Task: estimate the DFT-PBE result for HfCuSi (space group Pnma).
Answer: net magnetic moment 0.0 μB per atom

Task: estimate the r2SCAN linear response, mean field result for KBaFe2O6 (space group P4/mmm) (transition: Curie).
Answer: mean-field Curie temperature by linear response 931 K

Task: estimate the DFT-r2SCAN result for the Y-Pt-Au-In compound Y2PtAu4In (space group R3m, no. 160).
Answer: volume 20 Å³ per atom

Task: estimate the DFT-HSE06 result for ThZrO4 (space group P2/c).
Answer: calculated band gap 6.0 eV

Q: What does a learned potential, harmonic, on a structure that the potential relaxed and DFT didn't give for CsHg2I5 (space group R32) (element: Cs)?
A: The lowest optical phonon at Γ (negative if imaginary) by a learned potential is -9 cm⁻¹, the highest phonon at Γ without the LO shift by a learned potential is 164 cm⁻¹, the lowest phonon among the waves that double the cell (negative if imaginary) by a learned potential is -6 cm⁻¹, the most imaginary phonon (negative, or 0 if there is none) by a learned potential is -9 cm⁻¹ and the top of the phonon spectrum by a learned potential is 169 cm⁻¹.

Task: estimate the DFT-r2SCAN result for La2CoO2Se2 (space group P42/nmc).
Answer: formation energy -2.5 eV per atom

Q: What does DFT-r2SCAN give for C15 Al2Ca?
A: The bulk modulus is 61 GPa.
Experimentally, Al2Ca (Fd-3m) has a bulk modulus of 47 GPa.

Task: estimate the DFT-r2SCAN result for the Sc-Nb-Os compound ScNbOs2 (space group Fm-3m, no. 225).
Answer: volume 16 Å³ per atom